* Y3Rh2Sn, (101) film, approximately 10 Å thick, indexed in the ordered unit cell, with Co on the outermost Rh sites: HSE06 hybrid DFT calculated energy band gap 0.0 eV
* MoCo2Al (P4/mmm, No. 123), (110) slab, d_slab = 7.6 Å: HSE06 hybrid DFT calculated energy band gap 0.0 eV
* Sr2Ag2ZrSe3S2 (C2/m): r2SCAN meta-GGA calculated energy band gap 0.3 eV
* Ga5P4Sb (Cm, No. 8), (010) slab, d_slab = 3.9 Å: HSE06 hybrid DFT calculated energy band gap 2.4 eV